DFT results

formula & symmetry & method & calculated band gap E_g [eV] \\
\hline
BaInI3 & Pnma & DFT-HSE06 & 2.6 \\